First-principles data

| formula | space group | case | method | remark | result |
|---|---|---|---|---|---|
| amorphous ternary oxide containing indium and gallium in a mole ratio of 2 to 1 | - | O atom (neighbours Ga at 1.99 Å (which has 5 O), In at 2.15 Å (5 O), In at 2.22 Å (6 O), In at 2.23 Å (5 O); 2.49 Å from the defect) at an O vacancy holding one H (charge +1; as H on metal; the missing O was bonded to 4 In; nearest metals In at 2.0 Å, In at 2.2 Å, In at 2.3 Å, In at 2.6 Å and In at 3.6 Å) | LAK ΔSCF on r²SCAN geometries | not checked against measurements; a learned potential made the glass; without the cell's charged background, about 0.2 eV higher per unit of positive charge | O 1s core-level binding energy shift relative to the O average in the defect-free film 0.28 eV |
| amorphous multicomponent oxide with In, Ga and Zn cations in a mole ratio of 4:1:1 | - | O atom (neighbours Zn at 2.02 Å (which has 4 O), In at 2.16 Å (5 O), In at 2.16 Å (6 O), In at 2.39 Å (7 O)), defect-free, quenched sample 6 | LAK ΔSCF on r²SCAN geometries | not checked against measurements; a learned potential made the glass | O 1s core-level binding energy shift relative to the O average in the defect-free film -0.27 eV |
| amorphous HfO2 on amorphous SiO2 | - | added O atom (bonded to 1 Si at 1.60 Å and 1 Hf at 1.96 Å with an angle of 128°; 1.4 Å into the amorphous SiO2 from the interface) at interstitial O (charge -2; 1.4 Å into the amorphous SiO2 from the interface) in a stack | r²SCAN ΔSCF on HSE06 geometries | atoms' shifts narrowly missed their lab check; one small model of the interface; includes a wider rearrangement of the stack; includes this model's interface dipole | O 1s BE shift (reference: mean peak position inside the amorphous HfO2, defect absent) 0.37 eV |
| hydroxylated h-La2O3(0001) with 10.0 OH nm⁻² | - | O atom (in HO2; bonded to H and O, and to La of the surface; donating an H bond to O) of the adsorbed product of the step OH* + H2O2 → OOH* + H2O, coverage 0.83 per nm² | HSE06 ΔSCF on r²SCAN+rVV10 geometries | not checked against measurements; one of several forms of this termination; the surface is metastable, as it has a lower form; the product may have lower forms; a little less sure, as it converged slowly | O 1s core-electron binding energy shift (ΔCEBE) from the O with bonded neighbours H and O in H2O2 vapour -4.44 eV |
| amorphous ternary oxide containing gallium and zinc in a mole ratio of 1 to 1 | - | O atom (neighbours Ga at 1.84 Å (which has 4 O), Ga at 1.93 Å (5 O), Zn at 2.02 Å (4 O); 2.47 Å from the defect) at an O vacancy with one H 2.4 Å away (charge -1; as H on metal; the missing O was bonded to 1 Ga and 2 Zn; the metals nearest to the vacant site are Ga at 1.4 Å, Zn at 1.6 Å, Zn at 1.7 Å, Ga at 3.3 Å and Ga at 3.4 Å) | r²SCAN ΔSCF | not checked against measurements; a learned potential made the glass; metals trap two of the electrons; without the cell's charged background, about 0.2 eV higher per unit of positive charge | O 1s core-level binding energy shift relative to the O average in the defect-free film -0.75 eV |
| amorphous ternary oxide containing indium and zinc in a mole ratio of 2 to 1 | - | O atom (neighbours In at 2.15 Å (which has 6 O), In at 2.16 Å (5 O), In at 2.22 Å (6 O), Zn at 2.39 Å (5 O)), defect-free, quenched sample 5 | LAK ΔSCF on r²SCAN geometries | not checked against measurements; a learned potential made the glass | O 1s core-level binding energy shift relative to the O average in the defect-free film -0.45 eV |
| monoclinic hafnium(IV) oxide | P21/c, no. 14 | W-Sr pair (W(Hf)–Sr(Hf)), charge 0, atom: O with 1 W at 1.83 Å, 1 Hf at 2.21 Å and 1 Sr at 2.49 Å, 1.8 Å from the defect | r²SCAN ΔSCF | such values missed their lab check | O 1s binding energy shift with respect to the corresponding site in the pristine bulk 0.64 eV; O 1s BE shift referenced to the mean over O sites in the pristine host 0.40 eV; O 1s BE shift due to initial-state effects, relative to the same lattice site in the pristine bulk 1.12 eV; final-state contribution to the O 1s core-level shift relative to the same site in the perfect crystal -0.48 eV |
| amorphous ternary oxide containing indium and gallium in a mole ratio of 1 to 2 | - | O atom (of a hydroxyl; neighbours Ga at 1.85 Å (which has 4 O), In at 2.25 Å (4 O); H at 0.973 Å; 0.97 Å from the defect) at interstitial H (charge -1; as a hydroxyl; nearest metals Ga at 2.5 Å, Ga at 2.6 Å, In at 2.7 Å, In at 3.2 Å and Ga at 3.2 Å) | LAK ΔSCF on r²SCAN geometries | a learned potential made the glass; metals trap two of the electrons, and in HSE06 such forms are almost never as stable as charge +1; without the cell's charged background, about 0.2 eV higher per unit of positive charge | O 1s core-level binding energy shift relative to the O average in the defect-free film 1.02 eV |
| (101) surface of α-cristobalite SiO2 with a single-silanol density of 4.9 nm⁻² | - | O atom (in C5H14OSbSiTe; bonded to C and Sb; accepting an H bond from O) of the adsorbed product of the step O-Sb(OEt)2* + Te(SiMe3)2 → O-Sb(OEt)(Te(SiMe3))* + SiMe3(OEt) (earlier: Sb(OEt)3 binds at O-H and loses OEt as EtOH), coverage 0.61 per nm² | HSE06 ΔSCF on r²SCAN+rVV10 geometries | not checked against measurements; the product may have lower forms; less sure, as electrons probably drifted into a level that the hole pulls down | core-level O 1s binding-energy shift (relative to O bonded to C and Sb in gaseous Sb(OEt)3) 0.18 eV |
| amorphous multicomponent oxide with In, Ga and Zn cations in a mole ratio of 3:1:2 | - | O atom (neighbours Ga at 1.90 Å (which has 4 O), Zn at 2.06 Å (4 O), In at 2.10 Å (6 O), In at 2.45 Å (6 O); 3.74 Å from the defect) at interstitial H (charge -1; as H on metal; nearest metals Zn at 1.7 Å, In at 1.8 Å, In at 2.8 Å, In at 2.8 Å and Ga at 3.4 Å) | HSE06 ΔSCF on r²SCAN geometries | not checked against measurements; a learned potential made the glass; usually not the lowest form at this charge; without the cell's charged background, about 0.2 eV higher per unit of positive charge | O 1s core-level binding energy shift relative to the O average in the defect-free film -0.25 eV |
| HfO2-covered Si(001) | - | O atom (bonded to 3 Hf at 2.10 to 2.20 Å; 2.5 Å from the defect's centre; 2.4 Å into the amorphous HfO2 from the interface) at a Si dangling bond (backed by three Si) with added OH (charge 0; 0.5 Å into the amorphous HfO2 from the interface) in a stack | HSE06 ΔSCF | atoms' shifts narrowly missed their lab check; one small model of the interface | O 1s binding energy shift with respect to the same atom without the defect 0.31 eV |
| amorphous Al2O3 on amorphous InGaZnO4 | - | O atom (bonded to 1 H at 1.00 Å and 3 Ga at 1.95 to 2.12 Å; bonded to the added H; 4.1 Å into the amorphous InGaZnO4 from the interface) at N on O's site with added H (charge +6; 3.7 Å into the amorphous InGaZnO4 from the interface) in a stack | r²SCAN ΔSCF on HSE06 geometries | atoms' shifts narrowly missed their lab check; one small model of the interface; includes a wider rearrangement of the stack; an unsure alignment; atoms move off their sites | O 1s binding energy shift with respect to the same atom without the defect 2.95 eV |